Calculated properties

Q: What does harmonic transition-state theory on optB88-vdW//rev-vdW-DF2 give for MoO2Cl2_ads + BH2_ads → MoO2Cl_ads + BH2Cl_ads over Mo(321) (remark: the same calculation in rev-vdW-DF2 missed its lab check on barriers; only an estimate, as no saddle converged; further bonds break past the saddle)?
A: The log10 of the forward rate constant in s⁻¹ (200 °C, per site at unit coverages) is -3.8, the log10 of the forward rate constant in s⁻¹ (300 °C, per site at unit coverages) is -0.9, the log10 of the forward rate constant in s⁻¹ (400 °C, per site at unit coverages) is 1.1 and the log10 of the backward rate constant in s⁻¹ (300 °C, per site at unit coverages) is 6.9.

Q: What does harmonic transition-state theory on optB88-vdW//rev-vdW-DF2 give for the reaction Ru(MeCp)2* → Ru(MeCp)* + (MeCp)* on Ru(0001) (remark: the same calculation in rev-vdW-DF2 missed its lab check on barriers; the saddle is mainly another motion than the bond's breaking)?
A: The log10 of the forward rate constant in s⁻¹ (200 °C) is 0.3, the log10 of the forward rate constant in s⁻¹ (300 °C) is 2.5, the log10 of the forward rate constant in s⁻¹ (400 °C) is 4.1, the log10 of the backward rate constant in s⁻¹ (300 °C, per site at unit coverages) is -18.1 and the log10 of the reaction probability per collision from the gas (300 °C) is -3.7.

Task: estimate the harmonic transition-state theory on rev-vdW-DF2 result for the elementary step SiH2OC(CH3)(CHC(CH3)(O))(ads) → acac(ads) + SiH2(ads) on the Rh(211) surface (acac: acetylacetonate) (remark: this method missed its lab check on barriers; the barrier may be too low, as DFT didn't follow the whole path).
Answer: log10 of the forward rate constant in s⁻¹ (200 °C) 5.1, log10 of the forward rate constant in s⁻¹ (300 °C) 6.7, log10 of the forward rate constant in s⁻¹ (400 °C) 7.8 and log10 of the backward rate constant in s⁻¹ (300 °C, per site at unit coverages) 6.3